Computed values

methylated amorphous SiO2 with 2.8 × 10¹⁴ Si-CH3/cm² and 1.4 × 10¹⁴ OH/cm² (SiOCH model), reaction C-H* + RuO4 → C-(RuO4·H)* at a full inhibitor layer of HCOOH (bound by HCOOH + OH* → CHO2* + H2O; 1.4 per nm²), surface cell area 1.45 nm², p = 10 Pa; transition-state theory on ωB97M-V//r2SCAN+rVV10 (remark: not checked against measurements; its electronic state is in doubt; one patch of a glass that a learned potential made; the slab may have a lower form; with estimated vibrations); log10 of the net rate per site in s⁻¹, ignoring competing reactions (150 °C) -9.3; log10 of the net rate per site in s⁻¹, ignoring competing reactions (250 °C) -7.5; log10 of the net rate per site in s⁻¹, ignoring competing reactions (350 °C) -6.3